First-principles data

W3S2Se2Te2 [P3m1], P3m1 order with 4% unlike pairs by PET-OMAD-S+D3(BJ) (machine-learned potential) -> energy relative to the P3m1 order with 0% unlike pairs -0.199 meV/atom
Ta3NbW2C3 [P3m1, #156], P3m1 ordering, 12% unlike pairs by HSEsol (remark: doubtful: it includes the strain energy of another functional's geometry) -> energy relative to the P3m1 order with 0% unlike pairs -9.448 meV/atom
WMo3S4Se2Te2 [P3m1], P3m1 order with 4% unlike pairs by rev-vdW-DF2 -> energy relative to the P3m1 order with 0% unlike pairs -0.290 meV/atom
Rb2SnPbAsBi [P3m1, #156], P3m1 ordering, 50% unlike pairs by DFT (PBEsol) -> energy relative to the P3m1 order with 0% unlike pairs 2.959 meV/atom
WMo2S2Se2Te2 [P3m1, #156], P3m1 ordering, 4% unlike pairs by rVV10 (remark: doubtful: a label or description may not fit the structure that was computed) -> energy relative to the P3m1 order with 0% unlike pairs -1.225 meV/atom